DFT results

formula & symmetry & functional & remark & magnetic moment per atom [Bohr magnetons per atom] \\
\hline
PdSeS & P2_1/c, monoclinic & r2SCAN+rVV10 & - & 0.0 \\
Ag3AlSb2S6 & R-3, rhombohedral & r2SCAN+rVV10 & - & 0.0 \\
Co2GeSe & Pmc2_1, orthorhombic & r2SCAN+rVV10 & the magnetic order is undecided & 0.0 \\
BaPtSb & P-6m2, hexagonal & r²SCAN & - & 0.0 \\
Sn(SO4)2 & P21/c & r²SCAN & - & 0.0 \\
AuTi3N2 & P6_3/mmc, hexagonal & r²SCAN & - & 0.0 \\
KB4P5 & P222_1, orthorhombic & r²SCAN & - & 0.0 \\
NaNb3O8 & Pmmn, orthorhombic & HSE06 & - & 0.0 \\
ordered Mg0.5Zn0.5O & I-42d, tetragonal & r²SCAN & - & 0.0 \\
HoPt & Pnma, orthorhombic & r²SCAN & 4f moments left out & 0.0 \\
Ag & P-3m1, trigonal & r2SCAN+rVV10 & - & 0.0 \\
HgBe3Te4 & I-42m, tetragonal & r²SCAN & - & 0.0 \\
AgSbO3 & Cmcm, orthorhombic & SCAN & - & 0.0 \\
Sr6MgHf(BO3)6 & R-3, rhombohedral & HSE06 & - & 0.0 \\
CsCuZrSe3 & Cmcm, orthorhombic & r²SCAN & - & 0.0 \\
ScHfOs2 & Fm-3m, cubic & GGA-PBEsol & - & 0.0 \\